Within r2SCAN with semicore states, an In atom (bonded to 6 O at 2.02 to 2.61 Å) in amorphous In-Ga oxide (In:Ga = 1:1) (defect-free, quenched sample 3) (remark: such values missed their lab check, which had only other elements; a learned potential made the glass) is found to have a ¹¹⁵In quadrupolar coupling constant C_Q of -333 MHz. Within HSE06 on r2SCAN geometries, an In atom (bonded to 5 O at 2.09 to 2.30 Å) in amorphous indium gallium zinc oxide with an atomic ratio of In:Ga:Zn = 1:2:1 (quenched structure 1, no defects) (remark: such values missed their lab check, which had only other elements; a learned potential made the glass) is found to have a ¹¹⁵In quadrupolar coupling constant C_Q of -229 MHz. An In atom (bonded to 5 O; to 7 O without the defect; 3.68 Å from the defect) at interstitial H (charge -1; as H on metal; nearest metals Ga at 1.5 Å, In at 2.3 Å, In at 2.5 Å, In at 3.3 Å and Ga at 3.4 Å) in amorphous In-Ga oxide (In:Ga = 3:1) was studied in HSE06 on r2SCAN geometries (remark: such values missed their lab check, which had only other elements; a learned potential made the glass; usually not the lowest form at this charge; includes a lasting rearrangement of the glass), where its ¹¹⁵In quadrupolar coupling constant C_Q equals -281 MHz. An In atom (bonded to 5 O; 3.78 Å from the defect) at an O vacancy (charge +2; the missing O was bonded to 3 In and 1 Ga; nearest metals Ga at 2.1 Å, In at 2.5 Å, In at 2.5 Å, In at 2.6 Å and Zn at 2.8 Å) in amorphous indium gallium zinc oxide with an atomic ratio of In:Ga:Zn = 4:1:1 was studied in LAK on r2SCAN geometries (remark: such values missed their lab check, which had only other elements; a learned potential made the glass), where its ¹¹⁵In quadrupolar coupling constant C_Q equals -99 MHz. An In atom (with a share of the trapped electrons; neighbours O at 2.19 and 2.21 Å; nearest metal Zn at 3.09 Å; 3.0 Å from the defect) at interstitial H (charge -1; as a hydroxyl; nearest metals Ga at 2.6 Å, Zn at 2.6 Å, Ga at 2.7 Å, Zn at 2.7 Å and In at 3.0 Å) in amorphous InGaZnO4 cooled from the melt at 270 K/ps was studied in r²SCAN (remark: such values missed their lab check, which had only other elements; a learned potential made the glass; it may ionize in a larger cell; metals trap two of the electrons, and in HSE06 such forms are almost never as stable as charge +1; includes a lasting rearrangement of the glass; the sign means little, as η is near 1), where its ¹¹⁵In quadrupolar coupling constant C_Q equals -351 MHz and its ηQ equals 0.98. An In atom (bonded to 6 O at 2.06 to 2.45 Å) in a-In2O3 (quenched structure 2, no defects) was studied in r²SCAN (remark: such values missed their lab check, which had only other elements; a learned potential made the glass), where its ¹¹⁵In quadrupolar coupling constant C_Q equals -271 MHz and its ηQ equals 0.55. Within LAK on r2SCAN geometries, an In atom (bonded to 5 O; 3.70 Å from the defect) at an O vacancy (charge 0; the missing O was bonded to 2 In, 1 Ga and 1 Zn; nearest metals In at 1.4 Å, Ga at 1.7 Å, Zn at 2.5 Å, In at 2.5 Å and In at 3.7 Å) in amorphous indium gallium zinc oxide with an atomic ratio of In:Ga:Zn = 3:1:1 (remark: such values missed their lab check, which had only other elements; a learned potential made the glass) is found to have a ¹¹⁵In quadrupolar coupling constant C_Q of 181 MHz. An In atom (bonded to 6 O at 2.12 to 2.39 Å) in amorphous In-Zn mixed oxide with a molar In-to-Zn ratio of 2:1 (quenched structure 1, no defects) was studied in r2SCAN with semicore states (remark: such values missed their lab check, which had only other elements; a learned potential made the glass), where its ¹¹⁵In quadrupolar coupling constant C_Q equals -171 MHz. Within r2SCAN with semicore states, an In atom (bonded to 6 O at 2.13 to 2.28 Å) in amorphous indium gallium zinc oxide with an atomic ratio of In:Ga:Zn = 4:2:3 (quenched structure 1, no defects) (remark: such values missed their lab check, which had only other elements; a learned potential made the glass) is found to have a ¹¹⁵In quadrupolar coupling constant C_Q of -128 MHz. An In atom (bonded to 5 O; 3.81 Å from the defect) at an O vacancy (charge 0; the missing O was bonded to 2 In and 2 Zn; nearest metals In at 1.8 Å, In at 2.2 Å, Zn at 2.4 Å, Zn at 3.0 Å and Zn at 3.4 Å) in amorphous In-Ga-Zn oxide (In:Ga:Zn = 1:1:4) was studied in r²SCAN (remark: such values missed their lab check, which had only other elements; a learned potential made the glass; it may ionize in a larger cell), where its ¹¹⁵In quadrupolar coupling constant C_Q equals -187 MHz and its ηQ equals 0.72. Within HSE06 on r2SCAN geometries, an In atom (bonded to 5 O; 3.87 Å from the defect) at interstitial H (charge +1; as a hydroxyl; nearest metals Zn at 2.6 Å, In at 2.7 Å, Zn at 2.8 Å, In at 2.9 Å and In at 3.2 Å) in amorphous In-Zn mixed oxide with a molar In-to-Zn ratio of 5:1 (remark: such values missed their lab check, which had only other elements; a learned potential made the glass) is found to have a ¹¹⁵In quadrupolar coupling constant C_Q of -154 MHz. An In atom (bonded to 5 O; to 6 O without the defect; 2.48 Å from the defect) at an O vacancy holding two H (charge 0; as two H on metals; the missing O was bonded to 3 In and 1 Zn; nearest metals In at 2.1 Å, Zn at 2.3 Å, In at 2.5 Å, In at 2.6 Å and Zn at 3.4 Å) in amorphous indium gallium zinc oxide with an atomic ratio of In:Ga:Zn = 1:1:2 was studied in HSE06 on r2SCAN geometries (remark: such values missed their lab check, which had only other elements; a learned potential made the glass; includes a lasting rearrangement of the glass), where its ¹¹⁵In quadrupolar coupling constant C_Q equals 211 MHz. An In atom (bonded to 5 O and 1 H; to 6 O without the defect; 1.96 Å from the defect) at an O vacancy holding two H (charge 0; as two H on metals; the missing O was bonded to 3 In and 1 Ga; nearest metals Ga at 1.9 Å, In at 2.2 Å, In at 2.3 Å, In at 2.5 Å and In at 3.4 Å) in amorphous In-Ga oxide (In:Ga = 2:1) was studied in LAK on r2SCAN geometries (remark: such values missed their lab check, which had only other elements; a learned potential made the glass), where its ¹¹⁵In quadrupolar coupling constant C_Q equals -213 MHz. Within HSE06 on r2SCAN geometries, an In atom (bonded to 5 O; 3.40 Å from the defect) at an O vacancy holding two H (charge 0; as two H on metals; the missing O was bonded to 2 In, 1 Ga and 1 Zn; nearest metals In at 1.6 Å, Ga at 1.8 Å, Zn at 2.7 Å, In at 3.3 Å and Ga at 3.8 Å) in amorphous indium gallium zinc oxide with an atomic ratio of In:Ga:Zn = 1:3:2 (remark: such values missed their lab check, which had only other elements; a learned potential made the glass; the structure isn't a minimum in HSE06; includes a lasting rearrangement of the glass) is found to have a ¹¹⁵In quadrupolar coupling constant C_Q of -225 MHz. An In atom (bonded to 5 O at 2.04 to 2.47 Å) in amorphous indium gallium zinc oxide with an atomic ratio of In:Ga:Zn = 2:2:1 (quenched structure 4, no defects) was studied in r²SCAN (remark: such values missed their lab check, which had only other elements; a learned potential made the glass), where its ¹¹⁵In quadrupolar coupling constant C_Q equals -170 MHz and its ηQ equals 0.64. An In atom (bonded to 5 O at 2.08 to 2.19 Å) (the lower in coupling of 2 such) in amorphous indium gallium zinc oxide with an atomic ratio of In:Ga:Zn = 2:1:1 (quenched structure 1, no defects) was studied in r²SCAN (remark: such values missed their lab check, which had only other elements; a learned potential made the glass), where its ¹¹⁵In quadrupolar coupling constant C_Q equals -207 MHz and its ηQ equals 0.62. An In atom (bonded to 6 O; 2.49 Å from the defect) at interstitial H (charge +1; as a hydroxyl; nearest metals Zn at 2.4 Å, Zn at 2.4 Å, In at 2.5 Å, Zn at 2.8 Å and In at 2.9 Å) in amorphous In-Ga-Zn oxide (In:Ga:Zn = 5:1:6) was studied in r²SCAN (remark: such values missed their lab check, which had only other elements; a learned potential made the glass), where its ¹¹⁵In quadrupolar coupling constant C_Q equals 281 MHz and its ηQ equals 0.74. Within r²SCAN, an In atom (bonded to 6 O; 3.98 Å from the defect) at an O vacancy (charge 0; the missing O was bonded to 1 In and 2 Ga; nearest metals Ga at 1.3 Å, Ga at 1.6 Å, In at 2.2 Å, In at 3.4 Å and Ga at 3.4 Å) in amorphous In-Ga-Zn oxide (In:Ga:Zn = 1:4:1) (remark: such values missed their lab check, which had only other elements; a learned potential made the glass) is found to have a ¹¹⁵In quadrupolar coupling constant C_Q of -140 MHz and a ηQ of 0.41. An In atom (with a share of the trapped electrons; neighbours O at 2.11, 2.17, 2.28, 2.28 and 2.46 Å; nearest metal Ga at 2.81 Å; 2.15 Å from the defect) at an O vacancy (charge 0; the missing O was bonded to 1 In and 3 Ga; nearest metals Ga at 1.3 Å, In at 2.2 Å, Ga at 2.4 Å, Ga at 3.0 Å and In at 3.5 Å) in amorphous In-Ga oxide (In:Ga = 1:5) was studied in LAK on r2SCAN geometries (remark: such values missed their lab check, which had only other elements; a learned potential made the glass), where its ¹¹⁵In quadrupolar coupling constant C_Q equals 256 MHz and its ηQ equals 0.55. An In atom (bonded to 5 O; 3.46 Å from the defect) at an O vacancy holding one H (charge +1; as H on metal; the missing O was bonded to 3 In and 1 Zn; nearest metals Zn at 1.8 Å, In at 2.2 Å, In at 2.3 Å, In at 2.5 Å and In at 3.6 Å) in amorphous indium gallium zinc oxide with an atomic ratio of In:Ga:Zn = 5:1:3 was studied in LAK on r2SCAN geometries (remark: such values missed their lab check, which had only other elements; a learned potential made the glass), where its ¹¹⁵In quadrupolar coupling constant C_Q equals -327 MHz. Within r²SCAN, an In atom (bonded to 5 O; to 6 O without the defect; 2.69 Å from the defect) at an O vacancy (charge 0; the missing O was bonded to 3 In and 1 Zn; nearest metals Zn at 1.8 Å, In at 2.0 Å, In at 2.5 Å, In at 2.7 Å and Zn at 2.8 Å) in amorphous In-Zn mixed oxide with a molar In-to-Zn ratio of 1:1 (remark: such values missed their lab check, which had only other elements; a learned potential made the glass; the sign means little, as η is near 1) is found to have a ¹¹⁵In quadrupolar coupling constant C_Q of 214 MHz and a ηQ of 0.92. Within r²SCAN, an In atom (bonded to 6 O; 2.73 Å from the defect) at interstitial H (charge -1; as a hydroxyl; nearest metals Zn at 2.3 Å, Zn at 2.4 Å, Zn at 2.5 Å, In at 2.5 Å and Zn at 2.7 Å) in amorphous indium gallium zinc oxide with an atomic ratio of In:Ga:Zn = 2:1:3 (remark: such values missed their lab check, which had only other elements; a learned potential made the glass; it may ionize in a larger cell; metals trap two of the electrons, and in HSE06 such forms are almost never as stable as charge +1; includes a lasting rearrangement of the glass) is found to have a ¹¹⁵In quadrupolar coupling constant C_Q of -126 MHz and a ηQ of 0.72. Within LAK on r2SCAN geometries, an In atom (bonded to 5 O at 2.05 to 2.31 Å) in amorphous indium gallium zinc oxide with an atomic ratio of In:Ga:Zn = 1:3:6 (quenched structure 4, no defects) (remark: such values missed their lab check, which had only other elements; a learned potential made the glass) is found to have a ¹¹⁵In quadrupolar coupling constant C_Q of 314 MHz. Within LAK on r2SCAN geometries, an In atom (bonded to 6 O; 3.89 Å from the defect) at an O vacancy (charge +2; the missing O was bonded to 1 In and 3 Zn; nearest metals Zn at 2.1 Å, In at 2.2 Å, Zn at 2.3 Å, Zn at 2.4 Å and In at 3.4 Å) in amorphous In-Zn mixed oxide with a molar In-to-Zn ratio of 1:3 (remark: such values missed their lab check, which had only other elements; a learned potential made the glass; includes a lasting rearrangement of the glass) is found to have a ¹¹⁵In quadrupolar coupling constant C_Q of -118 MHz.